crystal & space group & case & method & result \\
\hline
monoclinic Al14Mg3O24 & Cm, No. 8 & - & r2SCAN+rVV10, averaged at 300 K & ⟨mh*⟩ 12.38 mₑ \\
orthorhombic AlCu8Si2 & Immm, No. 71 & (001) facet & r²SCAN & surface formation energy 1.35 J m-2 \\
rhombohedral Nb3O24P6W & R3, No. 146 & - & HSE & computed direct gap Eg^dir 0.29 eV \\
triclinic AlCu2GaS3Se & P1, No. 1 & - & r²SCAN & atomic volume 19.2 Å^3/atom \\